First-principles data

ordered CdS0.2Te0.3Se0.5 in Pm, #6; PBEsol; ΔH_mix relative to Cd5STe4 (Cm) and Cd5SSe4 (Cm) 7.880 meV per atom